vacuum-separated HfO₂ (100) slab containing 6 cation planes and constructed from the antipolar orthorhombic structure (space group Pbca), indexed on a 10.0 × 5.2 × 5.0 Å cell, with 2 H2O taken up on each face per 26 Å² cell by one-shot HSE06 on r2SCAN+rVV10 orbitals and geometries (remark: not checked against measurements; sensitive to the arrangement of H) -> Δ(E_vac − E_VBM) relative to the bare film (bulk VBM, mean of the two faces) -0.60 eV